PBEsol predicts that Se substituting for N in TaMoN (P4/nmm) (6.25% Se) has an average DOS within approximately ±0.4 eV of the Fermi level of 0.296 states/eV per atom. r²SCAN predicts that a neutral N vacancy (VN) (site 4 of 5) in Zr$_{3}$Hf$_{3}$CN$_{5}$ (Pmm2, No. 25) (24 atoms/cell) has an average DOS within approximately ±0.4 eV of the Fermi level of 0.304 states/eV per atom. r²SCAN gives Cd substituting for Bi (CdBi) in Bi$_{2}$FeGd$_{6}$ (P$\bar{6}$2m, No. 189) (1 out of 6) an average DOS within approximately ±0.4 eV of the Fermi level of 0.758 states/eV per atom, a spin polarization around the Fermi energy of 7.54 %, a net magnetic moment of the simulation cell (spin only) of 145.4 Bohr magnetons and a maximum site-projected spin moment of 7.580 Bohr magnetons. r²SCAN gives a neutral Nb antisite on the Ti site (NbTi) in Co$_{12}$NbTaTi$_{2}$ (P4/mmm, No. 123) (32 atoms/cell) an average DOS within approximately ±0.4 eV of the Fermi level of 0.925 states/eV per atom. HSE06 gives a neutral Mo vacancy (Vac$_\text{Mo}$) (next to 2 Mo and 6 V) in Mo$_{5}$V$_{3}$ (Im$\bar{3}$m, No. 229) (32 atoms/cell) an average DOS within approximately ±0.4 eV of the Fermi level of 0.613 states/eV per atom. mBEEF predicts that a neutral Ir vacancy (site 2 of 2) in CrIr3 (Pmmn) (32-atom cell) has an average DOS within approximately ±0.4 eV of the Fermi level of 0.887 states/eV per atom. HSEsol gives a neutral Mn vacancy in ScMnFe4 (F-43m) (24-atom cell) an average DOS within approximately ±0.4 eV of the Fermi level of 0.559 states/eV per atom, a spin polarization around the Fermi energy of -59.10 %, a net magnetic moment of the simulation cell (spin only) of 50.9 Bohr magnetons and a maximum site-projected spin moment of 3.945 Bohr magnetons. rSCAN predicts that Sn$_{2}$GaPtBa (I4mm, No. 107) has an average DOS within approximately ±0.4 eV of the Fermi level of 0.354 states/eV per atom. HISS predicts that As substituting for Co (AsCo) (site 2 of 2) in C14 Laves phase Co$_{2}$Ta (1 out of 24) has an average DOS within approximately ±0.4 eV of the Fermi level of 0.354 states/eV per atom, a spin polarization around the Fermi energy of 22.12 %, a net magnetic moment of the simulation cell (spin only) of 51.3 Bohr magnetons and a maximum site-projected spin moment of 2.228 Bohr magnetons. LDA predicts that AlGaInN$_{2}$P (C2, No. 5) has an average DOS within approximately ±0.4 eV of the Fermi level of 0.066 states/eV per atom. SCAN predicts that Ga$_{3}$Mg (Pm$\bar{3}$m, No. 221) (remark: doubtful) has an average DOS within approximately ±0.4 eV of the Fermi level of 0.389 states/eV per atom. MS1 predicts that Ir$_{3}$S$_{2}$Te$_{4}$ (C2/m, No. 12) has an average DOS within approximately ±0.4 eV of the Fermi level of 0.204 states/eV per atom.